Computed values

Within PBEsol on HSE06 geometries, a Bi–C defect pair (Bi_{Si}–C_{Si}) in diamond cubic Si [Fd-3m, No. 227] (q = 0, S = 1/2, approximately C_3v symmetry) is found to have an integrated spin density summed over all Bi sites of 0.08 electrons, an integrated spin density summed over all C sites of 0.21 electrons and an integrated spin density summed over all Si sites of 0.71 electrons.